DFT results

At the HSE06-D3(BJ)//r²SCAN+rVV10 level, the reaction N-H* + B2H6 → N-B2H5* + H2 (first ligand exchange) on β-Si3N4(0001) with 6.0 NH2 and 6.0 NH per nm² (1.50 nm² cell) (remark: not checked against measurements; other bonds change too) shows a net reaction energy including product desorption, from separated reactants to separated products of -0.71 eV, a reaction energy from separated reactants to adsorbed products, before desorption of -0.79 eV and a desorption energy of the gaseous product of 0.08 eV. At the r²SCAN+rVV10 level, the reaction Ru(tmm)(CO)3 → RuC7H6O3(CH3)* (in which the surface's Si-C bond parts, with what it took from the surface in brackets; Ru(tmm)(CO)3 = tricarbonyl(trimethylenemethane)ruthenium) on amorphous SiO2 with 4.1 Si-CH3 per nm² (1.45 nm² cell) (remark: not checked against measurements; may include the release of crowding strain; one patch of a glass that a learned potential made; the slab may have a lower form) shows a final-state energy with products adsorbed, relative to reactants at infinite separation of 0.06 eV. According to optB88-vdW//rev-vdW-DF2, adsorbed MoCl2 + adsorbed H → adsorbed MoCl + adsorbed HCl on Si-terminated tetragonal MoSi2(112) (remark: this method puts whole depositions too far uphill) has a reaction energy E_rxn, non-interacting separate adsorbates of 1.56 eV. According to rev-vdW-DF2, the reaction cyclo[C(CH2CH3)CH2CH2CHCH]* → EtCpH* + H* on Co(0001) (EtCpH: 1-ethylcyclopentadiene) (remark: not checked against measurements) has a reaction energy E_rxn, non-interacting separate adsorbates of -0.36 eV.